orthorhombic InS (space group Pnnm), neutral S interstitial, 32-atom cell, In-rich
functional: DFT-PBEsol
defect formation enthalpy ΔHf: 2.09 eV